DFT results

RPBE ΔSCF on r2SCAN+rVV10 geometries gives a surface Ru atom (bonded to H and 9 Ru; level with the adsorbate-free surface's top heavy atom; one of 3 alike) beside the adsorbed product of the step Pt(MeCp)Me3 → C9H15Pt* + H* (Pt(MeCp)Me3 dissociates at a C-H bond of the ring's methyl) on Ru(0001) (clean surface) (θ = 0.99 nm⁻²) (remark: its lab check passed, but had no case like this; the product may have lower forms) a core-level Ru 3d5/2 binding energy (from the Fermi level, calibrated to one measured line) of 279.66 eV and a core-level Ru 3d5/2 binding-energy shift (relative to the substrate's own line) of -0.34 eV.